Simulation summary

MACE-MPA-0 (machine-learned potential) gives Na2BiSbSe4 in P2/m a K_0 of 33 GPa.
PBEsol gives In5PAs3Sb in R3m a K_0 of 54 GPa.
PBEsol gives CaCuAgSi2 in I-4m2 a K_0 of 96 GPa.
EAM (force field) gives AlPtCu4 in F-43m a K_0 of 133 GPa.
LDA gives CuGeAsTe in R3m a K_0 of 67 GPa.
rVV10 predicts that W2TiMoSe8 in Pmm2 has a K_0 of 49 GPa.
PBEsol predicts that CoAuIn3 in P3m1 has a K_0 of 105 GPa.
HSE06 gives RhCu5 in Cmmm a K_0 of 149 GPa.
PBEsol gives Zr4Al7B in P-6m2 a K_0 of 115 GPa.
PET-OMAD-S (machine-learned potential) gives CaTaP2 in R-3m a K_0 of 102 GPa.
PET-OMat-S (machine-learned potential) gives LiTaIrAl in F-43m a K_0 of 178 GPa.
PET-MAD-S 1.6 (machine-learned potential) predicts that Ta2PdRu5Si4 in I4/mmm has a K_0 of 215 GPa.
PBEsol predicts that MgZn2CdS3Se in Cm has a K_0 of 65 GPa.
SevenNet-0 (machine-learned potential) predicts that TaWRu3Co3 in P4mm has a K_0 of 261 GPa.
HSE06 predicts that LaHg3Al in I4mm has a K_0 of 69 GPa.
PBEsol predicts that Fe6Co4NiPt in C2/m has a K_0 of 201 GPa.
MACE-MPA-0 (machine-learned potential) predicts that Sc2HfAlN in P4/mmm has a K_0 of 123 GPa.
EAM (force field) predicts that Pt2Al in Cmc21 (remark: doubtful: it relaxed to a cell whose proportions differ from the given one's by over 8%) has a K_0 of 184 GPa.
HSE06 gives ZrRhPtPd in Pmmm a K_0 of 221 GPa.
SevenNet-l3i5 (machine-learned potential) predicts that Ba4Mg3ZnGe4 in I-42m has a K_0 of 25 GPa.
PBEsol predicts that Ti6Al2N in P-3m1 has a K_0 of 135 GPa.
HSE06 gives NbMo2C2 in R-3m a K_0 of 307 GPa.
HISS gives La2Br4ICl in Amm2 a K_0 of 10 GPa.
GFN1-xTB (tight binding) gives Pb5SnTe6 in C2/m a K_0 of 98 GPa.